Task: estimate the r2SCAN meta-GGA result for orthorhombic Rb₂PdF₃Cl (space group Amm2).
Answer: elastic Debye temperature θD 195.1 K

Q: What does r2SCAN meta-GGA give for tetragonal Ru₂CuAl (space group P4/mmm)?
A: The elastic Debye temperature θD is 489.0 K.